Computed values

crystal & system & method & remark & result \\
\hline
amorphous In-Ga-O with In:Ga = 1:2 & O atom (bonded to 2 In and 1 Ga; 2.13 Å from the defect) at an O vacancy with two H 3.5 and 4.1 Å away (charge 0; as two H on metals; the missing O was bonded to 1 In and 2 Ga; the metals nearest to the vacant site are Ga at 2.0 Å, In at 2.0 Å, Ga at 2.3 Å, In at 3.0 Å and In at 3.5 Å) & HSE06 on r2SCAN geometries & such values missed their lab check; a learned potential made the glass & quadrupole coupling C_Q of ¹⁷O 6.23 MHz \\
amorphous In-Ga-O with In:Ga = 1:5 & O atom (bonded to 1 In and 2 Ga; 2.88 Å from the defect) at an O vacancy holding one H (charge +1; as H on metal; the missing O was bonded to 3 Ga; nearest metals Ga at 1.9 Å, Ga at 2.1 Å, Ga at 2.4 Å, Ga at 3.4 Å and Ga at 3.6 Å) & LAK on r2SCAN geometries & such values missed their lab check; a learned potential made the glass; includes a lasting rearrangement of the glass & quadrupole coupling C_Q of ¹⁷O 5.95 MHz \\
amorphous Ga-Zn-O with Ga:Zn = 1:1 & O atom (bonded to 2 Ga and 2 Zn; to 2 Ga and 1 Zn without the defect; 3.12 Å from the defect) at an O vacancy (charge +2; the missing O was bonded to 1 Ga and 2 Zn; nearest metals Zn at 2.5 Å, Zn at 2.5 Å, Ga at 2.8 Å, Ga at 3.1 Å and Ga at 3.4 Å) & HSE06 on r2SCAN geometries & such values missed their lab check; a learned potential made the glass; includes a lasting rearrangement of the glass & quadrupole coupling C_Q of ¹⁷O -2.80 MHz \\
amorphous In-Ga-Zn oxide (In:Ga:Zn = 1:4:1) & O atom (bonded to 3 Ga; 3.48 Å from the defect) at interstitial H (charge -1; as a hydroxyl; nearest metals Ga at 2.4 Å, Ga at 2.5 Å, In at 2.5 Å, Ga at 3.3 Å and Ga at 3.5 Å) & r2SCAN & such values missed their lab check; a learned potential made the glass; the structure isn't a minimum in HSE06; metals trap two of the electrons, and in HSE06 such forms are almost never as stable as charge +1; includes a lasting rearrangement of the glass & quadrupole coupling C_Q of ¹⁷O 6.41 MHz; field-gradient asymmetry η 0.21 \\
amorphous 1:1:4 indium-gallium-zinc oxide & O atom (bonded to 1 In and 2 Zn; 3.34 Å from the defect) at an O vacancy holding one H (charge -1; as H on metal; the missing O was bonded to 1 In and 2 Zn; nearest metals Zn at 1.6 Å, Zn at 1.8 Å, In at 1.8 Å, Zn at 2.8 Å and In at 2.9 Å) & LAK on r2SCAN geometries & such values missed their lab check; a learned potential made the glass; metals trap two of the electrons, and in HSE06 such forms are almost never as stable as charge +1; the sign means little, as η is near 1 & quadrupole coupling C_Q of ¹⁷O 3.01 MHz \\
amorphous 3:2:1 indium-gallium-zinc oxide & O atom (bonded to 3 Ga; 2.68 Å from the defect) at interstitial H (charge -1; as H on metal; nearest metals In at 1.8 Å, Ga at 1.9 Å, Ga at 2.3 Å, In at 2.6 Å and Ga at 3.7 Å) & HSE06 on r2SCAN geometries & such values missed their lab check; a learned potential made the glass; usually not the lowest form at this charge; includes a lasting rearrangement of the glass & quadrupole coupling C_Q of ¹⁷O 5.65 MHz \\
amorphous In-Ga-O with In:Ga = 2:1 & O atom (bonded to 2 In and 1 Ga at 1.83 to 2.15 Å), defect-free, quenched sample 3 & LAK on r2SCAN geometries & such values missed their lab check; a learned potential made the glass & quadrupole coupling C_Q of ¹⁷O 3.48 MHz \\
amorphous Ga-Zn oxide (Ga:Zn = 2:1) & O atom (bonded to 2 Ga and 1 Zn; 3.40 Å from the defect) at interstitial H (charge +1; as a hydroxyl; nearest metals Zn at 2.4 Å, Ga at 2.4 Å, Ga at 2.6 Å, Zn at 2.6 Å and Ga at 2.8 Å) & LAK on r2SCAN geometries & such values missed their lab check; a learned potential made the glass; includes a lasting rearrangement of the glass & quadrupole coupling C_Q of ¹⁷O 4.64 MHz \\
amorphous In-Zn-O with In:Zn = 2:1 & O atom (bonded to 2 In and 1 Zn at 1.86 to 2.09 Å), defect-free, quenched sample 7 & r2SCAN with semicore states & such values missed their lab check; a learned potential made the glass & quadrupole coupling C_Q of ¹⁷O 4.72 MHz \\
amorphous Ga-Zn-O with Ga:Zn = 5:1 & O atom (bonded to 3 Ga; to 3 Ga and 1 Zn without the defect; 2.64 Å from the defect) at interstitial H (charge +1; as a hydroxyl; nearest metals Ga at 2.3 Å, Ga at 2.5 Å, Zn at 2.6 Å, Ga at 2.6 Å and Zn at 3.1 Å) & r2SCAN & such values missed their lab check; a learned potential made the glass & quadrupole coupling C_Q of ¹⁷O 3.69 MHz; field-gradient asymmetry η 0.61 \\
amorphous In-Ga-Zn oxide (In:Ga:Zn = 3:1:2) & O atom (bonded to 3 In and 1 Zn; to 2 In and 1 Zn without the defect; 2.72 Å from the defect) at an O vacancy holding two H (charge +2; as one H on metal and a hydroxyl; the missing O was bonded to 4 In; nearest metals In at 2.1 Å, In at 2.3 Å, In at 2.3 Å, In at 2.6 Å and Ga at 3.5 Å) & HSE06 on r2SCAN geometries & such values missed their lab check; a learned potential made the glass & quadrupole coupling C_Q of ¹⁷O -2.26 MHz \\
amorphous In-Ga-O with In:Ga = 1:1 & O atom (bonded to 1 In and 2 Ga at 1.88 to 2.17 Å), defect-free, quenched sample 6 & r2SCAN with semicore states & such values missed their lab check; a learned potential made the glass & quadrupole coupling C_Q of ¹⁷O 3.08 MHz \\
amorphous 2:3:1 indium-gallium-zinc oxide & O atom (bonded to 3 Ga; 3.45 Å from the defect) at interstitial H (charge -1; as a hydroxyl; nearest metals Ga at 2.4 Å, Ga at 2.5 Å, In at 2.6 Å, Ga at 2.7 Å and In at 2.9 Å) & HSE06 on r2SCAN geometries & such values missed their lab check; a learned potential made the glass; it may ionize in a larger cell; metals trap two of the electrons, and in HSE06 such forms are almost never as stable as charge +1 & quadrupole coupling C_Q of ¹⁷O 4.40 MHz \\
amorphous In-Zn oxide (In:Zn = 1:1) & O atom (bonded to 3 In and 1 Zn; 3.85 Å from the defect) at an O vacancy (charge +2; the missing O was bonded to 2 In and 2 Zn; nearest metals Zn at 2.1 Å, In at 2.3 Å, Zn at 2.5 Å, In at 3.0 Å and In at 3.6 Å) & HSE06 on r2SCAN geometries & such values missed their lab check; a learned potential made the glass; includes a lasting rearrangement of the glass & quadrupole coupling C_Q of ¹⁷O 1.22 MHz \\
amorphous In-Zn oxide (In:Zn = 5:1) & O atom (bonded to 2 In and 2 Zn at 1.91 to 2.18 Å), defect-free, quenched sample 4 & r2SCAN with semicore states & such values missed their lab check; a learned potential made the glass; the sign means little, as η is near 1 & quadrupole coupling C_Q of ¹⁷O 2.23 MHz \\
amorphous In-Zn-O with In:Zn = 1:2 & O atom (bonded to 1 In and 3 Zn; 2.98 Å from the defect) at interstitial H (charge -1; as H on metal; nearest metals Zn at 1.6 Å, Zn at 1.8 Å, Zn at 2.5 Å, In at 2.9 Å and Zn at 3.3 Å) & HSE06 on r2SCAN geometries & such values missed their lab check; a learned potential made the glass; usually not the lowest form at this charge; the sign means little, as η is near 1 & quadrupole coupling C_Q of ¹⁷O -0.76 MHz \\